Simulation summary

Within r2SCAN+rVV10//rev-vdW-DF2, the reaction Al(CH3CH(CH2)CH3)2* + TaF5* → Al(CH3CH(CH2)CH3)2F* + TaF4* on Al-terminated Al3Ta(110) (remark: this method puts whole depositions too far uphill) is found to have a reaction energy with each species adsorbed separately of -0.84 eV.
Rh(C2H4)(CO)2* dissociation into Rh(CO)2* and C2H4* on the Al/Rh-terminated RhAl(110) surface was studied in r2SCAN+rVV10//rev-vdW-DF2 (remark: this method puts whole depositions too far uphill), where its reaction energy with each species adsorbed separately equals -0.19 eV.
The reaction Me* → CH2* + H* (ligand's decomposition on a metal; following CH4 → Me* + H) on bare Ir(111) surface (1.02 nm² surface cell) was studied in r2SCAN+rVV10 (remark: not checked against measurements), where its reaction energy (ΔE_rxn) equals -0.04 eV.
CH3Cl(ads) → CH3(ads) + Cl(ads) on the Ru(0001) surface was studied in rev-vdW-DF2 (remark: not checked against measurements), where its reaction energy with each species adsorbed separately equals -1.96 eV.
The etch step *Mg + *OH + HCl(g) → *Mg-Cl + H2O(g) (HCl turning OH into H2O; once the site has reacted with 1 HCl) on clean MgO(100) (1.41 nm² surface cell) was studied in r2SCAN+rVV10 (remark: not checked against measurements; the product is barely a minimum), where its energy change on forming the adsorbed products from the separated reactants equals 0.28 eV and its desorption energy E_des of the volatile product equals 0.30 eV.
CH2C(C)O* → CH2CO* + C* on Pt(111) was studied in rev-vdW-DF2 (remark: not checked against measurements), where its reaction energy with each species adsorbed separately equals -0.34 eV.
Within HSE06-D3(BJ)//r2SCAN+rVV10, the etch step (*N)2(*NH)Si(NH2) + HF(g) + HF(g) → (*N)2(*NH)SiF + HF(g) + NH3(g) (HF replacing NH2, with a second HF as the proton's relay) on (0001) surface of β-Si3N4 with 6.0 NH2 nm⁻² and 6.0 NH nm⁻² (1.50 nm² surface cell) (remark: not checked against measurements) is found to have a reaction energy from the separated reactants to the separated products of -0.89 eV, an energy of the adsorbed product state with respect to the separated reactants of -1.63 eV and a co-desorption energy of the two gaseous products of 0.74 eV.
N2H4* → NH2NH* + H* on Rh(211) already carrying 9.4 × 10¹⁴ NH/cm² (surface cell area 1.07 nm²) was studied in RPBE//rev-vdW-DF2 (remark: not checked against measurements), where its reaction energy with each species adsorbed separately equals 0.12 eV.
The reaction MoO2Cl2 → MoOCl2* + O* at a full inhibitor layer of hexafluoroacetylacetone (enol) (bound by Hhfac → C5HO2F6* + ½ H2; 2.6 per nm²) on bare Mo(110) surface (1.54 nm² supercell) was studied in rev-vdW-DF2//r2SCAN+rVV10 (remark: not checked against measurements; other bonds change too; the inhibitors move aside, over an unknown barrier), where its reaction energy from the separated reactants to the adsorbed products equals -1.67 eV.
The reaction BuNH2 → C4H10N* + H* (by N-H scission, opening one of the surface's Si-O bonds; BuNH2 = butylamine) on SiOCH, modeled as methylated amorphous SiO2 with 2.8 Si-CH3 and 1.4 OH per nm² (1.45 nm² supercell) was studied in rev-vdW-DF2//r2SCAN+rVV10 (remark: not checked against measurements; one patch of a glass that a learned potential made; the slab may have a lower form), where its reaction energy from the separated reactants to the adsorbed products equals -0.50 eV.
the reaction SiO* → O* + Si* on Al-terminated γ-TiAl(110) was studied in optB88-vdW//rev-vdW-DF2 (remark: not checked against measurements), where its reaction energy with each species adsorbed separately equals -0.57 eV.
the surface reaction Al(CH3CH(CH3)O)(C2H5)(ads) → Al(CH3CH(CH3)O)(ads) + C2H5(ads) on the Al termination of Al3Ti(110) was studied in optB88-vdW//rev-vdW-DF2 (remark: this method puts whole depositions too far uphill), where its reaction energy with each species adsorbed separately equals 0.98 eV.
Within optB88-vdW//rev-vdW-DF2, Si2H6* + Cl* → SiH3SiH2* + HCl* on Si-terminated C54-TiSi2(111) (remark: not checked against measurements) is found to have a reaction energy with each species adsorbed separately of 0.70 eV.
The reaction O-H* + SiMe2(NMe2)2 → O-SiMe2(NMe2)* + HNMe2 (SiMe2(NMe2)2 = bis(dimethylamino)dimethylsilane) on TiN(111) + 1 ML O (next-layer N sites) + 1/3 ML H (on O) (0.93 nm² supercell) was studied in optB88-vdW//r2SCAN+rVV10 (remark: not checked against measurements), where its reaction energy from the separated reactants to the separated products equals -1.13 eV.
the reaction SiH2Cl* → SiH2* + Cl* on Si-terminated tetragonal WSi2(112) was studied in r2SCAN+rVV10//rev-vdW-DF2 (remark: not checked against measurements), where its reaction energy with each species adsorbed separately equals -0.63 eV.
The reaction GeH3* + H* → GeH2* + H2(g) (elimination from an adsorbed fragment; the group's H leaves with the other site's H) at neighbouring atoms of two dimers in one row (Ge-GeH3 and Ge-H) on Si(001)-(2×1):H surface, apart from the reacting sites (2.36 nm² surface cell) was studied in HSE06-D3(BJ)//r2SCAN+rVV10 (remark: not checked against measurements), where its net reaction energy to the desorbed, separated products equals 0.94 eV, its reaction energy to the adsorbed products, before desorption equals 0.91 eV and its energy of desorption of the gaseous product equals 0.03 eV.
Within r2SCAN+rVV10, the reaction [C6H6N]* + Hf(NMe2)4 → NMe2* + [C6H6N]Hf(NMe2)3 (Hf(NMe2)4 = tetrakis(dimethylamido)hafnium) at a full inhibitor layer of aniline (bound by aniline + OH* → C6H6N* + H2O; 2.7 per nm²) on amorphous MoO3 with 4.1 OH/nm² (model of the native oxide on Mo) (1.46 nm² supercell) (remark: not checked against measurements; one patch of a glass that a learned potential made) is found to have a reaction energy from the separated reactants to the separated products of 0.34 eV.
Within r2SCAN+rVV10//rev-vdW-DF2, the reaction Sc(C2H5)I2* + H* → ScI2* + C2H6* on Al/Sc-terminated Al3Sc(111) (remark: this method puts whole depositions too far uphill) is found to have a reaction energy with each species adsorbed separately of 0.12 eV.
Within rev-vdW-DF2, CH3NH* dissociation into CH3* and NH* on the Co/Si-terminated CoSi2(110) surface (remark: not checked against measurements) is found to have a reaction energy with each species adsorbed separately of -0.23 eV.
The reaction O-H* + Mo(NtBu)2(NMe2)2 → O-Mo(NtBu)2(NMe2)* + HNMe2 (Mo(NtBu)2(NMe2)2 = bis(tert-butylimido)bis(dimethylamido)molybdenum) on amorphous Ta2O5 with 4.7 OH per 100 Å² of surface (1.27 nm² supercell) was studied in r2SCAN+rVV10 (remark: not checked against measurements; one patch of a glass that a learned potential made; the slab has a lower form), where its reaction energy from the separated reactants to the adsorbed products equals -2.36 eV, its reaction energy from the separated reactants to the separated products equals -1.38 eV and its energy required to desorb the gaseous product equals 0.98 eV.
The etch step (*Si)2SiF2 + H(g) → (*Si)SiHF2 + *Si• (H• breaking the Si-Si back bond; once the site has reacted with 1 F2) on Si(100)-(2×1) slab fully F-capped at the dimers, one F per dimer atom (1.18 nm² surface cell) was studied in RPBE//r2SCAN+rVV10 (remark: not checked against measurements; its electronic state is in doubt), where its reaction energy from the separated reactants to the product, at the best site found equals -1.26 eV.
Within rev-vdW-DF2, the reaction CH3NH* → CH2NH* + H* on Si-terminated ZrSi2(021) (axes c < a < b) (remark: not checked against measurements) is found to have a reaction energy with each species adsorbed separately of 0.50 eV.
The reaction TaCl5 → TaCl4* + Cl* at a full inhibitor layer of butanethiol (bound by BuSH → C4H9* + S* + ½ H2; 2.7 per nm²), less one molecule per cell, on bare W(110) (1.48 nm² cell) was studied in r2SCAN+rVV10 (remark: not checked against measurements; the inhibitors move aside, over an unknown barrier), where its reaction energy from the separated reactants to the adsorbed products equals -3.16 eV.
OCHNCH(O)CO(ads) → OCHNCHCO(ads) + O(ads) on the Cu(111) surface was studied in rev-vdW-DF2 (remark: not checked against measurements), where its reaction energy with each species adsorbed separately equals 0.34 eV.
Within r2SCAN on r2SCAN+rVV10 geometries, the reaction B-C + H2 → B-H + H-C of one molecule with one B-C bond in non-crystalline SiBCN with 8 atom % H (represented by Si28B24N54C8H10) (single typical site: bond length 1.55 Å, B under attack with 2 N and 1 C neighbors, departing C with 2 B and 2 Si neighbors at 99°, 111° and 118° to the bond) (remark: the same calculation in r2SCAN+rVV10 missed its lab check on reaction energies; the glass is a bond-switching model; this glass's gap and easiest reactions may be those of defects) is found to have an energy of reaction from the separated gas molecule and glass, negative when energetically favored of 1.21 eV.
Within ωB97M-V//r2SCAN+rVV10, the reaction O-H* + HfI4 → O-HfI3* + HI at a full inhibitor layer of trimethoxy(propyl)silane (bound by Si(nPr)(OMe)3 + H* → SiC5H13O2* + CH4O; 2.5 per nm²) on amorphous HfO2 with 6.7 OH per 100 Å² of surface (1.19 nm² supercell) (remark: not checked against measurements; one patch of a glass that a learned potential made; the separated products may be too high) is found to have a reaction energy from the separated reactants to the separated products of -0.95 eV.
the reaction Ta((CH3)3CNH2)N* → TaN* + (CH3)3CNH2* on N-terminated ε-TaN(10-11) was studied in optB88-vdW//rev-vdW-DF2 (remark: this method puts whole depositions too far uphill), where its reaction energy with each species adsorbed separately equals -0.19 eV.
The etch step *Re + *F → ReF(g) (the Re is an adatom, and takes F from the terrace) on Re(0001) at a terrace loading of 1.0 F/nm² (1.05 nm² surface cell) was studied in RPBE//r2SCAN+rVV10 (remark: not checked against measurements; the open-shell product is less sure), where its energy change of reaction through to fully separated products equals 5.11 eV and its ΔE_des of the gaseous product equals 6.44 eV.
The reaction Hhfac → hfac* + H* (by O-H scission; Hhfac = hexafluoroacetylacetone (enol)) on amorphous Al2O3 with 7.2 OH per nm² (1.11 nm² cell) was studied in rev-vdW-DF2//r2SCAN+rVV10 (remark: not checked against measurements; one patch of a glass that a learned potential made; the path is probably at a poor site; the slab has a lower form), where its reaction energy from the separated reactants to the adsorbed products equals -0.71 eV.
SiH2OC(CH3)(CHC(CH3)(O))* → SiHOC(CH3)(CHC(CH3)(O))* + H* on the Si-terminated (011) surface of MnP-type RhSi (b < a < c) was studied in r2SCAN+rVV10//rev-vdW-DF2 (remark: not checked against measurements), where its reaction energy with each species adsorbed separately equals -0.16 eV.
the reaction of adsorbed IrF6 with adsorbed SiCl3 to give adsorbed IrF5 and SiCl3F on silicon-terminated IrSi(011) (lattice constants b < a < c) was studied in RPBE//rev-vdW-DF2 (remark: this method puts whole depositions too far uphill), where its reaction energy with each species adsorbed separately equals -1.12 eV.
Within rev-vdW-DF2//r2SCAN+rVV10, the reaction MoCl5 → MoCl4* + Cl* on amorphous WO3, OH coverage 4.1 nm⁻² (native WOx model) (1.46 nm² supercell) (remark: not checked against measurements; one patch of a glass that a learned potential made) is found to have a reaction energy from the separated reactants to the adsorbed products of -0.87 eV.